Calculated properties

crystal	symmetry	case	theory	remark	overall reaction energy per atom removed [eV]
(100) ScF3 at the fivefold site	-	reaction Sc* + 3 F* + 3 CH3COOH(g) → Sc vacancy + Sc(CH3COO)3(g) + 3 HF(g) at a top Sc atom (originally bonded to 5 F), 1.62 nm² cell	HSE06-D3(BJ)//r²SCAN+rVV10	r2SCAN+rVV10 missed its lab check on which materials etch; includes a rearrangement of the surface; the vacancy's form may be peculiar to r2SCAN+rVV10	5.25
fluorinated m-HfO2(-111) with 18.3 F/nm²	-	reaction Hf* + 4 F* + 4 HBr(g) → Hf vacancy + HfBr4(g) + 4 HF(g) at a top Hf atom (originally bonded to 6 F; already out on the surface, 6.3 Å from its lattice site), in a rebuilt form of the surface, 1.31 nm² cell	rev-vdW-DF2//r²SCAN+rVV10	r2SCAN+rVV10 missed its lab check on which materials etch; the surface has many rebuilt forms, and lower ones may exist; the surface is metastable, as it has a lower form	2.89
LaCl3 bulk phase	P63/m	etch reaction LaCl3(s) + 2 THF(g) → LaCl3(THF)2(g)	rev-vdW-DF2//r²SCAN+rVV10	only r2SCAN+rVV10 has a lab check's verdict	0.92
α-AlF3(01-12) at its sixfold site	-	reaction Al* + 3 F* + H2(g) → Al vacancy + AlHF2(g) + HF(g) at a top Al atom (originally bonded to 6 F), 1.92 nm² cell	HSE06-D3(BJ)//r²SCAN+rVV10	r2SCAN+rVV10 missed its lab check on which materials etch	6.74
amorphous-state ZrF4	-	reaction Zr* + 4 F* + 4 Hacac(g) → Zr vacancy + Zr(acac)4(g) + 4 HF(g) at a top Zr atom (originally bonded to 6 F), 1.39 nm² cell	ωB97M-V//r²SCAN+rVV10	r2SCAN+rVV10 missed its lab check on which materials etch; one site of one small amorphous model	2.71